First-principles data

[r2SCAN with HSE06 band edges] γ-BiB3O6, point defect Sn(Bi): no. of unpaired e⁻ (charge +1) = 0.00, no. of unpaired e⁻ (charge 0) = 1, no. of unpaired e⁻ (charge -1) = 0.00
[r2SCAN+rVV10 with HSE06 band edges] CsTmZnSe3 (Cmcm), N on Se's site, site 4c at 0 0.95 0.25 (remark: further charges may be stable): no. of unpaired e⁻ (charge 0) = 1, no. of unpaired e⁻ (charge -1) = 0.00
[r2SCAN with HSE06 band edges] monoclinic Y2O3, point defect Zr(Y), lattice site 4i, frac. coords [0.47, 0, 0.19] (remark: further charges may be stable): no. of unpaired e⁻ (charge +1) = 0.00, no. of unpaired e⁻ (charge 0) = 1
[r2SCAN+rVV10 with HSE06 band edges] AgGaP2Se6 (No. 163), point defect S(Se): no. of unpaired e⁻ (charge +1) = 1, no. of unpaired e⁻ (charge 0) = 0.00
[r2SCAN with HSE06 band edges] Cd3SiO5 (No. 129), point defect N(O), lattice site 8i, frac. coords [0.25, 0.56, 0.3]: no. of unpaired e⁻ (charge +1) = 2, no. of unpaired e⁻ (charge 0) = 1, no. of unpaired e⁻ (charge -1) = 0.00
[r2SCAN with HSE06 band edges] wurtzite AlN, point defect O(i): no. of unpaired e⁻ (charge +1) = 1, no. of unpaired e⁻ (charge 0) = 0.00, no. of unpaired e⁻ (charge -2) = 0.00
[r2SCAN with HSE06 band edges] La2Si2O7 (P1), F on O's site, site 1a at 0.64 0.04 0.01 (remark: further charges may be stable): no. of unpaired e⁻ (charge +1) = 0.00, no. of unpaired e⁻ (charge 0) = 1
[r2SCAN with HSE06 band edges] LaY7O12 (C2/c), interstitial Y (remark: further charges may be stable): no. of unpaired e⁻ (charge +3) = 0.00, no. of unpaired e⁻ (charge +2) = 1, no. of unpaired e⁻ (charge +1) = 2, no. of unpaired e⁻ (charge -1) = 2, no. of unpaired e⁻ (charge -2) = 1, no. of unpaired e⁻ (charge -3) = 2
[r2SCAN with HSE06 band edges] GaAl2P3 (Cc), P vacancy, site 4a at 0.37 0.42 0.13 (remark: further charges may be stable): no. of unpaired e⁻ (charge +3) = 0.00, no. of unpaired e⁻ (charge +1) = 0.00, no. of unpaired e⁻ (charge 0) = 1, no. of unpaired e⁻ (charge -1) = 0.00
[r2SCAN with HSE06 band edges] Cu3PSe2S2 (No. 31), point defect Se(i) (remark: further charges may be stable): no. of unpaired e⁻ (charge +1) = 1, no. of unpaired e⁻ (charge 0) = 0.00
[r2SCAN with HSE06 band edges] Cu2HgSnSe3S (Cm), Fe on Sn's site (remark: further charges may be stable): no. of unpaired e⁻ (charge 0) = 4, no. of unpaired e⁻ (charge -1) = 5
[r2SCAN with HSE06 band edges] RbBaScSi3O9 (P21/c), O vacancy, site 4e at 0.1 0.71 0.0 (remark: further charges may be stable): no. of unpaired e⁻ (charge +2) = 0.00, no. of unpaired e⁻ (charge +1) = 1, no. of unpaired e⁻ (charge 0) = 0.00
[r2SCAN with HSE06 band edges] chalcopyrite CdSiP2, point defect As(Si): no. of unpaired e⁻ (charge +1) = 0.00, no. of unpaired e⁻ (charge 0) = 1, no. of unpaired e⁻ (charge -1) = 0.00
[r2SCAN with HSE06 band edges] LuTaO4 (I41/a), N on O's site (remark: further charges may be stable): no. of unpaired e⁻ (charge +3) = 0.00, no. of unpaired e⁻ (charge +2) = 1, no. of unpaired e⁻ (charge -1) = 0.00
[r2SCAN with HSE06 band edges] BaZn2(AsO4)2 (P21/c), Al on Zn's site, site 4e at 0.08 0.69 0.06: no. of unpaired e⁻ (charge +1) = 0.00, no. of unpaired e⁻ (charge 0) = 1, no. of unpaired e⁻ (charge -1) = 0.00
[r2SCAN with HSE06 band edges] CsBiF6 (No. 148), point defect V(F): no. of unpaired e⁻ (charge +1) = 0.00, no. of unpaired e⁻ (charge 0) = 1, no. of unpaired e⁻ (charge -1) = 0.00